* Ir(211) surface step EtC₅H₄(a) + O(a) → cyclo[C(CHCH3)CHCHCHCH](a) + OH(a): rev-vdW-DF2 C-H separation at the saddle point for the dissociating bond 1.40 Å, dTS(H-O), forming bond 1.22 Å, imaginary frequency of the transition state (magnitude, rigid slab) 1388 cm^-1, Q_ads^TS (Bader, net) -0.70 e, ZPE difference between transition state and initial state -0.17 eV
* 4H-SiC(0001), with one OH on each top Si atom, after replacing 6.1 OH per nm² by Cl, 0.98 nm² cell: r²SCAN+rVV10 (remark: on the hexagonally stacked one of this polytype's two terraces; the starting surface has a lower form) mean Bader charge before modification of surface Si bonded to 1 Cl of the added atoms 3.02 e, ⟨q_Bader⟩ after modification, surface Si coordinated by 1 added Cl 2.93 e, initial mean bond distance to back-bonded C neighbours, intact bonds, for surface Si that takes up 1 added Cl 1.877 Å, avg. Si-C back bond length, modified surface, intact bonds, surface Si with 1 added Cl 1.877 Å
* Si in Fd-3m, interstitial B at the Lomer edge dislocation, Burgers vector 1/2⟨110⟩, line along ⟨110⟩, glide plane (001), core structure: 5/7 ring, one defect per 15.4 Å of line: HSE06 on r²SCAN geometries (remark: the same calculation in r2SCAN missed its lab check; the crystal between the cell's cores is strongly sheared) binding energy to the dislocation (positive = attractive) for a mid-gap Fermi level, charge state -1 at the core and +1 in the bulk 1.65 eV, defect–dislocation interaction energy at defect charge q = +1, with attraction counted as positive 1.04 eV, defect–dislocation interaction energy at defect charge q = -1, with attraction counted as positive 2.29 eV
* the reactant complex of the gas-phase insertion IrCl(CO)3 + SiH2 → Ir(SiH2Cl)(CO)3, singlet: ωB97X-D3(BJ) S − ΣS(free reactants) at 298 K, 1 bar -156.5 J/(mol K), d(C–Si) of the additional bond between the reactants 2.85 Å, MBO of the extra C–Si bond between the two reactants 0.14, Hirshfeld fragment charge (first reactant) -0.14 e
* Al–F bond cleavage in Al(N(CH3)2)3F* to give Al(N(CH3)2)3* and F* on the Al-terminated (110) surface of Al3Ti: harmonic transition-state theory on optB88-vdW//rev-vdW-DF2 (remark: the same calculation in rev-vdW-DF2 missed its lab check on barriers) log10 of the rate constant of the forward reaction in s⁻¹ at 200 °C 7.7, log10 of the rate constant of the forward reaction in s⁻¹ at 300 °C 8.8, log10 of the rate constant of the forward reaction in s⁻¹ at 400 °C 9.5, log10 of the reverse rate coefficient in s⁻¹ per surface site at 300 °C, for unit coverages of the reacting species 8.3
* amorphous In-Zn oxide (In:Zn = 2:1), Zn atom (bonded to 4 O; 3.42 Å from the defect) at an O vacancy holding one H (charge +1; as H on metal; the missing O was bonded to 2 In and 2 Zn; nearest metals In at 2.1 Å, Zn at 2.2 Å, Zn at 2.6 Å, In at 2.6 Å and Zn at 3.3 Å): r2SCAN meta-GGA (remark: not checked against measurements; a learned potential made the glass; without the cell's charged background, about 0.2 eV higher per unit of positive charge; with the core hole its sign may differ) initial-state Zn 1s core-level binding energy shift relative to the Zn average in the defect-free film -0.14 eV, initial-state zinc 1s core-electron binding energy minus that of the same atom without the defect -0.05 eV
* Ga-doped layered hexagonal Al0.67Sc0.33N (8.33% of cation sites, layers held flat), clamped to the wurtzite phase's (0001) plane at +2% biaxial strain, one quasi-random Al28Sc16Ga4N48 cell: r2SCAN meta-GGA (remark: not checked against measurements) a-axis length 3.334 Å, unit-cell edge c 4.447 Å
* non-crystalline In-Zn oxide of metal composition In:Zn = 1:3, Zn atom (neighbours O at 2.01, 2.02, 2.02 and 2.11 Å; H at 1.80 Å; nearest metal Zn at 2.77 Å; 1.8 Å from the defect) at interstitial H (charge 0; as H on metal; nearest metals Zn at 1.8 Å, Zn at 1.8 Å, Zn at 2.4 Å, Zn at 3.0 Å and Zn at 3.1 Å): LAK on r²SCAN geometries (remark: a learned potential made the glass; the structure isn't a minimum in HSE06; the isotropic part lacks core polarization; this form is never the stable one in HSE06) ⁶⁷Zn isotropic hyperfine parameter A_iso -14.7 MHz, smallest-magnitude ⁶⁷Zn A-tensor principal component -1.3 MHz, ⁶⁷Zn hyperfine coupling Ayy (intermediate-magnitude principal value) -16.3 MHz, zinc-67 principal hyperfine parameter A of largest magnitude -26.4 MHz
* amorphous SiO2 with one OH group to six Si (modelled as Si36O75H6), reaction Si-OH + HF → Si-F + H2O of one molecule with one Si-OH bond, at one 1.62 Å bond picked for a low transition state, with the attacked Si bonded to 4 O, and the leaving O to 1 H and 1 Si at an angle of 118° to the bond: PBE0-D3(BJ) on r²SCAN+rVV10 geometries (remark: the same calculation in r2SCAN+rVV10 missed its lab check on reaction energies; the glass is a bond-switching model) E(reacted glass) + E(gas-phase by-product) − E(pristine glass) − E(gas-phase reactant) -0.26 eV
* the gas-phase dissociation AuMe2 → AuMe + CH3: PBE0-D3(BJ)//ωB97X-D3(BJ) (remark: not checked against measurements) D_0 1.12 eV
* gas-phase dissociation IrMeF⁺ (rearranged) → IrF + CH3⁺: ωB97M-V//ωB97X-D3(BJ) (remark: not checked against measurements; includes a large, rough spin-orbit shift) dissociation energy D_0 3.78 eV
* the reaction SiIOC(CH3)(CHC(CH3)(O))* → SiOC(CH3)(CHC(CH3)(O))* + I* on Si-terminated NiSi2(111): harmonic transition-state theory on RPBE//rev-vdW-DF2 (remark: close to its periodic image, so may depend on the cell's size) log10 of the rate constant of the forward reaction in s⁻¹ at 200 °C 9.2, log10 of the rate constant of the forward reaction in s⁻¹ at 300 °C 9.8, log10 of the rate constant of the forward reaction in s⁻¹ at 400 °C 10.2, log10 of the reverse rate coefficient in s⁻¹ per surface site at 300 °C, for unit coverages of the reacting species 8.7
* oxygen vacancy near the a-Al2O3/a-InGaZnO4 interface, 2.4 Å into the amorphous InGaZnO4 from interface 1, total charge 0, reaction: the O vacancy + H2 → 2 H on its cations: HISS (remark: one path at one site in one model; the reactants have a lower arrangement; not checked against measurements) energy of the reaction-path starting point relative to the neutral site and H2 at infinite separation 1.04 eV
* first intermediate in the aqueous cleavage of the B-O bond of B(OH)2-OSi(OH)3 (a cluster model of borosilicate glass) by water (helped by F⁻), 3 further explicit waters, etchant at 1 mol/L, associative path; at this point: adduct: ωB97M-V/SMD//B3LYP-D4 Wiberg bond index of the B–O bond to the leaving group 0.77, partial charge on the central B from IAO population analysis 0.89 e, leaving O atom charge (IAO) -0.90 e
* clean (110)-oriented RuAl surface, F atom (bonded to Al and 2 Ru of the surface) of reacted NF3 (split into N (on Al and Ru) and 3 × F (on Al and Ru)), coverage 1.00 per nm²: RPBE ΔSCF on r²SCAN+rVV10 geometries (remark: not checked against measurements; other products may be lower) ΔBE(F 1s) vs. F bonded to N in NF3(g) (adsorbate-free surface work function Φ added) -5.72 eV
* non-crystalline Ga-Zn oxide of metal composition Ga:Zn = 5:1, O atom (neighbours Ga at 1.88 Å (which has 4 O), Zn at 2.08 Å (4 O), Ga at 2.10 Å (4 O), Ga at 2.15 Å (6 O); 2.76 Å from the defect) at an O vacancy (charge +1; the missing O was bonded to 3 Ga and 1 Zn; nearest metals Ga at 1.6 Å, Ga at 1.9 Å, Zn at 2.6 Å, Ga at 2.8 Å and Ga at 3.6 Å): HSE06 on r²SCAN geometries (remark: a learned potential made the glass; this form is never the stable one in HSE06) Ns↑ − Ns↓ in the atom's PAW sphere 0.004 electrons, p-projected spin density integrated over the atomic PAW sphere 0.046 electrons